Calculated properties

Q: What does DFT-r2SCAN give for Ge on Al's site in L12 Al3Sc (space group Pm-3m) (remark: not checked against measurements)?
A: The relaxation volume is -0.9 Å^3, the lower bound over defect orientations of the formation energy change per unit tensile biaxial strain in the (001) plane is 1 meV/%, the max. slope of formation energy vs. (001) in-plane biaxial tensile strain across orientational variants of the defect is 21 meV/%, the minimum ∂E_form/∂ε over orientations, uniaxial tension along [100] with lateral relaxation is -8 meV/% and the dE_f/dε for uniaxial stress ∥ [100] (ε > 0 in tension, max. over orientations) is 9 meV/%.

Task: estimate the r²SCAN-D4/SMD//B3LYP-D4 with 12 explicit outer waters result for the ionic dissociation of C5H8O2 in liquid H2O yielding C5H7O2⁻ + H⁺ (ligand, in any protonation state: acetylacetonate) (remark: the method's mean absolute error on like measurements is 2.0 log units).
Answer: negative base-10 logarithm of the acid dissociation constant at 25 °C 5.0